First-principles data

* thermally driven atomic layer deposition of NiSi on (111)-oriented, Ni/Si-terminated NiSi via successive Ni(acac)2, SiCl$_4$ and H$_2$ doses, doses: 10 Pa for 2 s then 100 Pa for 10 s then 100 Pa for 10 s, with 5 s purges, acac: acetylacetonate: a mean-field microkinetic model on r²SCAN+rVV10//rev-vdW-DF2 (worse than guessing on published processes) (remark: this model missed its lab check; growth from the precursor alone may be false; the model has no sink for the precursor's carbon, so any that stays limits growth; saturation is unsure, as dense layers rebuild the surface; no growth of NiSi, with solid SiO2 favoured; that may be false, as this functional puts deposition too far uphill) net Ni deposition per ALD cycle at 100 °C 0.00 atoms/nm², net Si deposition per ALD cycle at 100 °C 0.00 atoms/nm², net Ni deposition per ALD cycle at 200 °C 0.00 atoms/nm², net Si deposition per ALD cycle at 200 °C 0.00 atoms/nm²